Computed values

[r²SCAN] CsKNb2O6 (R3m): high-frequency dielectric constant = 4.58, lowest optical phonon frequency at Γ = 142 1/cm, highest optical phonon frequency for q → 0 including the nonanalytic term = 856 1/cm, mean polar phonon frequency = 311 1/cm